Computed values

orthorhombic Ra₃Fe₂O₇ (Ccce, #68) was studied in r²SCAN+U, where its theoretical least direct gap equals 0.85 eV.
orthorhombic Li₂ZnSiO₄ (Cmc2₁, #36) was studied in r2SCAN meta-GGA, where its volume equals 10.1 Å³/atom.
Within r²SCAN+rVV10, tetragonal Tl₂OsCl₆ (I4/mmm, #139) is found to have a net moment of 0.00 μB/atom.
trigonal PtAu₅In₄ (P3m1, #156) (NM calculation) was studied in r2SCAN meta-GGA, where its density equals 13.11 g/cm³, its cohesive energy equals 3.51 eV/atom and its states at Fermi level equals 0.29 per eV per atom.